Calculated properties

r2SCAN+rVV10 run on Be₂PN₃ [Cmc2₁] finished: bulk elastic modulus = 234 GPa
Boltzmann equation in r2SCAN+U run on AgCuO₂ [P6₃/mmc] finished: off-diagonal share of the phonon thermal conductivity at 300 K in an r2SCAN+U BTE calculation = 0.72 %, mean relative phonon linewidth at 300 K (BTE, r2SCAN+U) = 0.82 %
r²SCAN run on Fe5CoB2 [Pmmn] finished: ρ = 7.58 g/cm^3, E_hull (compound itself excluded from the hull) = 39 meV atom⁻¹, cohesion energy = 5.25 eV per atom, electronic DOS g(E_F) = 0.40 per eV per atom
r2SCAN+rVV10 run on NaSrHgBi [Amm2] finished: formation energy from the elements = -0.60 eV per atom